DFT results

When GaInN₃Sc (#156) (ε_biax = +2.25% in the (0001) plane) is calculated with DFT-PBEsol (remark: doubtful), the strain perpendicular to the (0001) plane is -1.129 %.
When GaAlN2 (P4/mmm) (-1% uniaxial strain along [001]) is calculated with HSE06@PBE, the calculated direct band gap is 3.379 eV.